Calculated properties

[DFT-r2SCAN] orthorhombic Si₄C₃Ge in Pmn2₁, (010) facet, 11.5-Å-thick slab: surface energy = 1.31 J/m²
[DFT-PBEsol] tetragonal AgIn₃As₂Se₂ in P4̄m2, neutral As vacancy, 32 atoms per supercell: calculated gap between filled and empty levels = 0.000 eV
[DFT-PBEsol] rhombohedral Au₂CuIn₂Sn in R3m: density of states within about 0.4 eV of the Fermi level = 0.361 states/eV per atom
[DFT-HSE06] Ac2O3 in P-3m1, S substituting for O (6-fold site), 1 in 27: substitution energy = 1.86 eV
[DFT-r2SCAN] monoclinic Mn₂Hf₃S₈ in C2/m (remark: doubtful: two programs disagree under PBEsol): volume = 21.3 Å³ per atom
[DFT-PBEsol] trigonal MgAu₂ZnAl in P3m1: volume = 17.8 Å³ per atom
[HISS] orthorhombic In₂PAs in Pmn2₁, (100) facet, 10.6-Å-thick slab: calculated smallest direct gap = 1.786 eV
[r2SCAN+SOC] tetragonal Sr₂AgGa₃Al₄ in P4̄m2, Cd-on-Ag substitution, 1 in every 4 substituted: substitution energy = 0.16 eV
[DFT-r2SCAN] tetragonal MnPd₄Cu₃ in P4/mmm, Ni-on-Cu substitution (site 2 of 3), 1 in every 12 substituted (remark: not the ground state): lattice constant a = 4.259 Å, lattice constant c = 6.003 Å, mean distance from the doped site to its 8 nearest neighbours = 2.610 Å, change in volume per atom = -0.129 %
[AM05] rutile PbO₂, W-on-Pb substitution, 1 in every 8 substituted (remark: doubtful: it includes the strain energy of another functional's geometry): substitution energy = -5.01 eV
[DFT-r2SCAN] Ti2Ir6B in Fm-3m: lattice constant a = 7.898 Å
[r2SCAN+SOC] cubic TiTa₆W in Pm3̄, Mo-on-W substitution, 1 in every 4 substituted: substitution energy = -0.01 eV
[DFT-HSE06] tetragonal Ti₃Ta₂Ru₄Co in P4mm, (110) facet, 4.3-Å-thick slab: work function = 4.36 eV
[DFT-PBEsol] FeNb2S6, Se substituting for S (site 1 of 3) in a sheet, 1 in 18 (remark: doubtful): work function = 5.63 eV
[DFT-PBEsol] hexagonal CrRh₃ in P6₃/mmc, Ni-on-Cr substitution, dopant: Ni, 16.7%: lattice constant a = 5.316 Å, lattice constant c = 4.223 Å, mean distance from the doped site to its 12 nearest neighbours = 2.642 Å, change in volume per atom = -0.147 %
[DFT-HSE06] tetragonal LaIr₂GaGe in P4/nmm (remark: doubtful: it includes the strain energy of another functional's geometry): formation energy = -0.92 eV per atom
[DFT-r2SCAN] R-phase BiFeO₃, Nb-on-Bi substitution, 1 in every 8 substituted (remark: doubtful): substitution energy = -2.46 eV
[DFT-r2SCAN] antifluorite Mg2Ge in Fm-3m, Co substituting for Mg, 1 in 32: substitution energy = 1.75 eV
[r2SCAN+SOC] hexagonal Hf₄GaAsN₂ in P6̄m2, (112̄0) facet, 6.6-Å-thick slab (remark: doubtful: it includes the strain energy of another functional's geometry): surface energy = 1.79 J/m²
[DFT-PBEsol] orthorhombic Ga₂Mg₃Bi₃ in Fmmm: volume = 24.4 Å³ per atom
[DFT-PBEsol] trigonal Cr₂NbMoN₄ in P3m1: calculated band gap = 0.00 eV
[HISS] monoclinic Ni₂CuAl₃ in P2₁/m, neutral Cu vacancy, 24 atoms per supercell: density of states within about 0.4 eV of the Fermi level = 0.213 states/eV per atom
[DFT-HSE06] rhombohedral Fe₄CoAl₂ in R3̄m (remark: doubtful: it includes the strain energy of another functional's geometry): formation energy = -0.10 eV per atom
[DFT-r2SCAN] monoclinic TaNbP₂ in C2, Zr-on-Ta substitution (site 2 of 2), 1 in every 9 substituted: calculated gap between filled and empty levels = 0.000 eV
[LDA (VWN)] B19 WIr: density of states within about 0.2 eV of the Fermi level = 0.621 states/eV per atom, mean Fermi velocity = 5.826 10⁵ m/s
[HISS] orthorhombic Sr₂ZnPAs in Cmc2₁, (110) facet, 8.2-Å-thick slab: calculated smallest direct gap = 1.822 eV
[DFT-r2SCAN] TiS in P-6m2, P substituting for S, 1 in 27: lattice constant a = 3.267 Å, lattice constant c = 3.216 Å, mean distance from the doped site to its 6 nearest neighbours = 2.473 Å, change in volume per atom = 0.200 %
[DFT-HSE06] RbNaTlBi, (112̄0) slab, thickness: approx. 11 Å, indexing: ordered cell, substitution: Li for outermost Na: calculated smallest direct gap = 1.222 eV
[DFT-r2SCAN] HfTa2Mn3 in P4/mmm, (110) surface, 6.5 Å film: mean distance to the nearest neighbour = 2.611 Å, distance between the film's outermost nuclei = 4.722 Å, shortest distance between two atoms = 2.553 Å
[DFT-r2SCAN] tetragonal Cd₂TeSe in P4̄m2: density = 5.599 g/cm³, mean distance to the nearest neighbour = 2.718 Å, mean distance from Se to its 4 nearest neighbours = 2.686 Å, mean distance from Te to its 4 nearest neighbours = 2.815 Å
[DFT-PBEsol] hexagonal HfPtAl in P6̄2m, (101̄0) facet, 12.3-Å-thick slab: work function = 4.14 eV
[rVV10] tetragonal Ag₅Al in P4/mmm, neutral Al vacancy, 24-atom cell, Ag-rich growth conditions (remark: doubtful: it includes the strain energy of another functional's geometry): formation energy = 0.39 eV